Simulation summary

[DFT (PBE)] Sr2PbSnO6 (space group C2/m) (remark: doubtful): direction-averaged hole mass m_h (harmonic mean) = 2.002 m_0